{"formula": "trigonal ordered Ba0.5Sr0.5ZnSn", "sg": "#164", "xc": "DFT (LDA)", "E_f [eV atom⁻¹]": -0.56}
{"formula": "orthorhombic GeTi3C3Sn", "sg": "#38", "xc": "DFT-r2SCAN", "electronic density of states near the Fermi level (within about 0.2 eV) [states/eV per atom]": 0.390}
{"formula": "Li3ClI2", "sg": "Imm2", "xc": "DFT-r2SCAN", "average high-frequency dielectric constant": 2.899, "mean long-wavelength refractive index": 1.702}
{"formula": "tetragonal intermetallic Zr7Mo", "sg": "#123", "xc": "DFT-HSE06", "electronic density of states near the Fermi level (within about 0.2 eV) [states/eV per atom]": 1.220}
{"formula": "InGa2AlAs4", "sg": "Pmm2", "case": "+1.6% biaxial strain in the (100) plane", "xc": "DFT-PBEsol", "remark": "without LO-TO splitting", "highest Γ-point phonon frequency [cm^-1]": 357}
{"formula": "trigonal cobalt platinum silicide CoPt2Si6", "sg": "#164", "xc": "DFT-PBEsol", "remark": "without LO-TO splitting", "highest Γ-point phonon frequency [cm^-1]": 398}
{"formula": "hexagonal ZnSe", "case": "+2% biaxial strain in (11-20), no Poisson relaxation", "xc": "PET-OMat-S (machine-learned potential)", "energy relative to the unstrained structure [meV/atom]": 7.438, "mean in-plane stress (negative in compression) [GPa]": 2.431}
{"formula": "trigonal molybdenum tantalum niobium carbide MoTaNb2C2", "sg": "#156", "xc": "DFT-HSE06", "electronic density of states near the Fermi level (within about 0.2 eV) [states/eV per atom]": 0.277}
{"formula": "In4NPAs2", "sg": "R3m", "case": "+1% uniaxial strain along [1-100]", "xc": "DFT-r2SCAN", "electronic density of states near the Fermi level (within about 0.2 eV) [states/eV per atom]": 0.078, "energy relative to the unstrained structure [meV/atom]": 0.503, "uniaxial stress σ (positive in tension) [GPa]": 0.677}
{"formula": "Rb2Ga2SiGe", "sg": "P-6m2", "case": "+3% biaxial strain in the (0001) plane, other dimensions held", "xc": "SCAN", "calculated energy band gap [eV]": 0.00}
{"formula": "cubic ordered Hf0.5Ti0.5V2", "sg": "#216", "xc": "PET-OMat-S (machine-learned potential)", "E_f [eV atom⁻¹]": 0.05}
{"formula": "InAuSb2", "sg": "P-4m2", "case": "on the lattice of InGaSb2", "xc": "DFT-HSE06", "calculated energy band gap [eV]": 0.00}